At the HSE06 level, BaCaZn2Ga2O7 (Pc) shows a calculated smallest direct gap of 3.58 eV.
At the HSE06 level, the yttrium gold oxide YAuO2 (R-3m, #166) shows a calculated smallest direct gap of 3.61 eV.
At the HSE06 level, the cesium calcium antimonide CsCaSb (P4/nmm, #129) shows a calculated smallest direct gap of 2.52 eV and a bandgap calculated with spin–orbit coupling (SOC) of 2.25 eV.
At the HSE06 level, the strontium zirconium nitride SrZrN2 (P63/mmc, #194) shows a calculated smallest direct gap of 1.88 eV and a bandgap calculated with spin–orbit coupling (SOC) of 1.42 eV.